Simulation summary

[DFT-PBEsol] RbCuAlN2 (No. 115), (001) in-plane biaxial strain of +1.5%, no out-of-plane cell relaxation: avg. NN distance rNN = 2.185 Å, shortest bond length from Cu to its first coordination sphere = 1.965 Å, distance from Cu to its farthest first-shell neighbor = 1.965 Å
[DFT-PBE] TiSiC2 (No. 8), under biaxial strain of -1.2% in the (001) plane: a = 36.42 Å, unit-cell edge length b = 3.171 Å, c lattice constant = 5.659 Å, volumetric mass density = 3.560 g/cm^3, avg. NN distance rNN = 1.922 Å, shortest bond length from C to its first coordination sphere = 1.850 Å
[DFT (LDA)] Ta3WC4 (No. 12), C2/m configuration, 46% heteroatomic pairs: formation energy per atom = -0.5 eV per atom
[DFT-PBE] nickel (No. 139): total magnetic moment per atom = 0.0 μB per atom [expt.: Ni (Fm-3m): saturation moment per atom 0.606 μB (at absolute zero)]